Calculated properties

formula; system; method; remark; result
Ir(111) (clean surface); "surface Ir atom (bonded to 9 Ir, and to Si of the adsorbate; 0.1 Å above the adsorbate-free surface's top heavy atom) beside reacted SiMe3Cl (split into C3H9Si (on Ir) and Cl (on Ir)), coverage 0.98 per nm²"; r²SCAN on r²SCAN+rVV10 geometries; other products may be lower; "ground-state QTAIM charge of Ir -0.52 e; final-state partial charge on Ir from Bader analysis, including the charge of the core hole -0.64 e"
gas-phase reaction AlBr3(NH3) → AlBr3 + NH3; -; a collision-limit estimate on ωB97M(2)//PBE0-D3(BJ); not checked against measurements; "log10 k_∞ (s⁻¹), upper bound, 200 °C 0.7; log10 k_∞ (s⁻¹), upper bound, 300 °C 3.5; log10 k_∞ (s⁻¹), upper bound, 400 °C 5.6"
YF3(010) slab; reaction Y* + 3 F* + 3 C2H6(g) → Y vacancy + Y(C2H5)3(g) + 3 HF(g) at a top Y atom (originally bonded to 8 F), 1.66 nm² cell; rev-vdW-DF2//r²SCAN+rVV10; r2SCAN+rVV10 missed its lab check on which materials etch; overall reaction energy, normalized per atom removed 13.64 eV
non-crystalline HfO2 carrying 6.7 OH per nm² of surface; "C atom (bonded to H, 2 C and Hf; one of 5 alike) of intact adsorbed HfCp(NMe2)3, coverage 0.84 per nm²"; r²SCAN ΔSCF on r²SCAN+rVV10 geometries; "its lab check passed, but had no case like this; one small patch, and a learned potential made the glass; at best metastable, as a reacted form is lower; a bond of the surface opens"; binding energy E_b of the carbon 1s level with respect to the vacuum level of the surface without adsorbates (calibrated to one measured line) 289.26 eV